Computed values

Formula & Case & Functional & Remark & Energy to transfer that O atom into the electrode [eV] \\
\hline
(001)-oriented polar orthorhombic Hf$_{0.5}$Zr$_{0.5}$O$_2$ (space group Pca2_1) between short-circuited oxygen-terminated RuO$_2$(100) electrodes & 8 cation planes thick, ordered alloy, rutile RuO2 strained to fit the film, abrupt single-domain model, polarization counted from cubic fluorite, polarized from bottom to top, with one O moved from the film's outermost layer into the electrode at the bottom interface, one per 79 Å², neutral cell & LDA on r2SCAN+rVV10 geometries & not checked against measurements; includes a change in the film far from the defect; an unfinished lab check has two electrodes in the wrong order; the film became distorted at an interface & 3.90 \\
shorted FeCAP made of (001)-oriented Pca21 Hf$_{0.5}$Zr$_{0.5}$O$_2$ and Ir(110) electrodes & 8 cation planes thick, ordered alloy, fcc Ir strained to fit the film, abrupt single-domain model, polarization counted from cubic fluorite, polarized from bottom to top, with one O moved from the film's outermost layer into the electrode at the top interface, one per 79 Å², neutral cell & LDA on r2SCAN+rVV10 geometries & not checked against measurements; an electrode reconstructed; the defect is spread over several sites; an unfinished lab check has two electrodes in the wrong order & 5.13 \\
a shorted capacitor of polar (Pca21) Hf0.5Zr0.5O2 (001) between Ta-ended TaN(111) electrodes & 8 cation planes thick, ordered alloy, rock-salt TaN strained to fit the film, abrupt single-domain model, polarization counted from cubic fluorite, polarized from bottom to top, with one O moved from the film's outermost layer into the electrode at the top interface, one per 79 Å², neutral cell & PBEsol on r2SCAN+rVV10 geometries & not checked against measurements; an electrode reconstructed; the vacancy moved or changed its form; the defect is spread over several sites; an unfinished lab check has two electrodes in the wrong order & 1.47 \\
shorted FeCAP made of (001)-oriented Pca21 Hf$_{0.5}$Zr$_{0.5}$O$_2$ and W(110) electrodes & 8 cation planes thick, ordered alloy, bcc W strained to fit the film, abrupt single-domain model, polarization counted from cubic fluorite, polarized from bottom to top, with one O moved from the film's outermost layer into the electrode at the bottom interface, one per 79 Å², neutral cell & r2SCAN+rVV10 & not checked against measurements; the moved atom left the layer that it was put in; an unfinished lab check has two electrodes in the wrong order & 3.65 \\
CoSi$_2$(001)/Pca2_1-Hf$_{0.5}$Zr$_{0.5}$O$_2$(001)/CoSi$_2$(001) junction in short circuit with Co termination of both electrodes & 8 cation planes thick, ordered alloy, fluorite-type CoSi2 strained to fit the film, abrupt single-domain model, polarization counted from cubic fluorite, polarized from bottom to top, with one O moved from the film's outermost layer into the electrode at the bottom interface, one per 53 Å², neutral cell & RPBE on r2SCAN+rVV10 geometries & not checked against measurements; the electrode is strained by up to 5.1%; an unfinished lab check has two electrodes in the wrong order & 2.95 \\
MoSi$_2$(001)/Pca2_1-Hf$_{0.5}$Zr$_{0.5}$O$_2$(001)/MoSi$_2$(001) junction in short circuit with Si termination of both electrodes & 8 cation planes thick, ordered alloy, tetragonal MoSi2 strained to fit the film, abrupt single-domain model, polarization counted from cubic fluorite, polarized from bottom to top, with one O moved from the film's outermost layer into the electrode at the top interface, one per 53 Å², neutral cell & RPBE on r2SCAN+rVV10 geometries & not checked against measurements; an unfinished lab check has two electrodes in the wrong order & 4.17 \\
(001)-oriented polar orthorhombic Hf$_{0.5}$Zr$_{0.5}$O$_2$ (space group Pca2_1) between short-circuited titanium-terminated TiN(111) electrodes & 8 cation planes thick, ordered alloy, rock-salt TiN strained to fit the film, abrupt single-domain model, polarization counted from cubic fluorite, polarized from bottom to top, with one O moved from the film's outermost layer into the electrode at the bottom interface, one per 79 Å², neutral cell & PBEsol on r2SCAN+rVV10 geometries & not checked against measurements; an electrode reconstructed; the vacancy moved or changed its form; the defect is spread over several sites; an unfinished lab check has two electrodes in the wrong order; the film became distorted at an interface & 0.45 \\
shorted FeCAP made of (001)-oriented Pca21 Hf$_{0.5}$Zr$_{0.5}$O$_2$ and Rh(110) electrodes & 8 cation planes thick, ordered alloy, fcc Rh strained to fit the film, abrupt single-domain model, polarization counted from cubic fluorite, polarized from bottom to top, with one O moved from the film's outermost layer into the electrode at the top interface, one per 79 Å², neutral cell & LDA on r2SCAN+rVV10 geometries & not checked against measurements; an unfinished lab check has two electrodes in the wrong order & 3.44 \\
a shorted capacitor of polar (Pca21) Hf0.5Zr0.5O2 (001) between RuAl(110) electrodes & 8 cation planes thick, ordered alloy, CsCl-type RuAl strained to fit the film, abrupt single-domain model, polarization counted from cubic fluorite, polarized from bottom to top, with one O moved from the film's outermost layer into the electrode at the top interface, one per 79 Å², neutral cell & RPBE on r2SCAN+rVV10 geometries & not checked against measurements; an unfinished lab check has two electrodes in the wrong order & 2.54 \\
WSi$_2$(001)/Pca2_1-Hf$_{0.5}$Zr$_{0.5}$O$_2$(001)/WSi$_2$(001) junction in short circuit with Si termination of both electrodes & 8 cation planes thick, ordered alloy, tetragonal WSi2 strained to fit the film, abrupt single-domain model, polarization counted from cubic fluorite, polarized from bottom to top, with one O moved from the film's outermost layer into the electrode at the top interface, one per 53 Å², neutral cell & PBEsol on r2SCAN+rVV10 geometries & not checked against measurements; an unfinished lab check has two electrodes in the wrong order & 4.02 \\
shorted FeCAP made of (001)-oriented Pca21 Hf$_{0.5}$Zr$_{0.5}$O$_2$ and Pt(111) electrodes & 8 cation planes thick, ordered alloy, fcc Pt strained to fit the film, abrupt single-domain model, polarization counted from cubic fluorite, polarized from bottom to top, with one O moved from the film's outermost layer into the electrode at the top interface, one per 53 Å², neutral cell & PBEsol with a finer k-mesh on r2SCAN+rVV10 geometries & not checked against measurements; the electrode is strained by up to 5.7%; an unfinished lab check has two electrodes in the wrong order & 3.69 \\
shorted FeCAP made of (001)-oriented Pca21 Hf$_{0.5}$Zr$_{0.5}$O$_2$ and Mo(110) electrodes & 8 cation planes thick, ordered alloy, bcc Mo strained to fit the film, abrupt single-domain model, polarization counted from cubic fluorite, polarized from bottom to top, with one O moved from the film's outermost layer into the electrode at the bottom interface, one per 79 Å², neutral cell & RPBE on r2SCAN+rVV10 geometries & not checked against measurements; the moved atom left the layer that it was put in; an unfinished lab check has two electrodes in the wrong order & 2.44 \\
a shorted capacitor of polar (Pca21) Hf0.5Zr0.5O2 (001) between CoAl(110) electrodes & 8 cation planes thick, ordered alloy, CsCl-type CoAl strained to fit the film, abrupt single-domain model, polarization counted from cubic fluorite, polarized from bottom to top, with one O moved from the film's outermost layer into the electrode at the top interface, one per 79 Å², neutral cell & spin-polarized r2SCAN+rVV10 on geometries relaxed without spin & not checked against measurements; the electrode is strained by up to 6.9%; an unfinished lab check has two electrodes in the wrong order & 3.05 \\
(001)-oriented polar orthorhombic Hf$_{0.5}$Zr$_{0.5}$O$_2$ film (space group Pca2_1) between two short-circuited RhAl(110) electrodes & 8 cation planes thick, ordered alloy, CsCl-type RhAl strained to fit the film, abrupt single-domain model, polarization counted from cubic fluorite, polarized from bottom to top, with one O moved from the film's outermost layer into the electrode at the bottom interface, one per 79 Å², neutral cell & PBEsol on r2SCAN+rVV10 geometries & not checked against measurements; an electrode reconstructed; an unfinished lab check has two electrodes in the wrong order & 1.28 \\